First-principles data

Compound	Symmetry	System	Theory	Remark	Result
WC-type WC (20-25) twin boundary	-	-	r2SCAN	a lower structure may exist	maximum interstitial hole radius (hole center to nearest nucleus) 1.99 Å
CCO* → C2* + O* on Rh(211)	-	-	optB88-vdW//rev-vdW-DF2	not checked against measurements	reaction energy relative to isolated adsorbed species, without coadsorbate interactions 0.08 eV
a-InGaZnO4 at a low density of 5.53 g/cm³	-	O vacancy holding one H (charge 0; as H on metal; the missing O was bonded to 3 In and 1 Ga; nearest metals Ga at 1.9 Å, In at 2.3 Å, In at 2.5 Å, In at 2.8 Å and In at 2.9 Å)	r2SCAN	not checked against measurements; a learned potential made the glass; this form is never the stable one in HSE06	overall ESR hyperfine broadening from In, Ga and H nuclei (standard deviation σ) 565.7 mT; rms EPR linewidth ΔB_rms (whole pattern, In, Ga and H hyperfine structure, top-contributing nucleus left out) 6.8 mT; participation ratio (PR) of the spin density as a fraction of a roughly 170-atom cell 0.027
Al3Sc	No. 221	point defect La(Al)	optB86b-vdW on r2SCAN geometries	not checked against measurements	La impurity formation energy, referenced to bulk La and bulk Al 2.83 eV